[r2SCAN] CuRaB₂O₅ in C2, aluminum dopant on a copper site (AlCu), 20% Al: lattice constant a = 6.419 Å, lattice constant b = 9.160 Å, lattice constant c = 4.282 Å, mean distance from the doped site to its 4 nearest neighbours = 1.751 Å, change in volume per atom = -0.626 %
[HSE06] LuKO₂ in R3̄m, (112̄0) surface plane, 5.0 Å film: theoretical band gap = 2.77 eV
[PBEsol] Bi₄Sr₁₀O₃ in I4/mmm, neutral antisite bismuth on the strontium sublattice (BiSr) (site 2 of 4), 34-atom cell (remark: doubtful): density of states within about 0.4 eV of the Fermi level = 0.296 states/eV per atom
[PBEsol] HoRh2B2C in I4/mmm (remark: not the ground state): volume = 12.0 Å³ per atom